DFT results

Crystal, System, Functional, Result
transition state in the aqueous cleavage of the Sn-N bond of SnF3-NHSn(OH)3 (a cluster model of the oxidised surface of a nitride of Sn) by water, "3 further explicit waters, in pure water, hydrolysis; at this point: Sn-N breaks", ωB97M-V/SMD//B3LYP-D4, Sn-N Wiberg bond order (bond to the leaving group) 0.06; central Sn atomic charge (IAO) 2.08 e; IAO-derived partial atomic charge on the N being displaced -0.99 e
the first intermediate in the aqueous cleavage of the Sn-N bond of SnF3-NHSn(OH)3 (a cluster model of the oxidised surface of a nitride of Sn) by HF2⁻, "3 further explicit waters, etchant at 1 mol/L, a path on which the metal first binds the new group; at this point: with the bond whole and a new group other than water on the metal", ωB97M-V/SMD//B3LYP-D4, Sn-N Wiberg bond order (bond to the leaving group) 0.47; central Sn atomic charge (IAO) 2.07 e; IAO-derived partial atomic charge on the N being displaced -0.95 e; Sn-O WBO (newly formed bond) 0.51